Computed values

α-cristobalite SiO<sub>2</sub>(101) with 4.9 Q³ silanols/nm², C atom (in a molecule with no bond to the surface; bonded to 3 H and O; one of 3 alike) of intact adsorbed SiMe(OMe)3, θ = 0.61 nm⁻² by PBEsol ΔSCF on r2SCAN+rVV10 geometries (remark: not checked against measurements) → core-level C 1s binding-energy shift (relative to C bonded to 3 H and O in gaseous SiMe(OMe)3) 0.30 eV